Compound & Case & Theory & Remark & Relative energy E$_{rel}$ with the polar configuration as reference [meV per 4-atom cell] \\
\hline
SnS-type SnSiSeTe monolayer with Si and Se on top and Sn and Te on the bottom & in a form that is relaxed from a start with the two planes slid opposite ways, and the metals close together between the chalcogens, on the polar form's lattice & GGA-PBEsol & not checked against measurements; the gap closes away from the polar form, so it's sensitive to the k-mesh & -442.27 \\
SnS-type SnGeSSe monolayer with Ge and S on top and Sn and Se on the bottom & with the polar displacement along the diagonal, on its own relaxed lattice & r²SCAN & not checked against measurements & 112.88 \\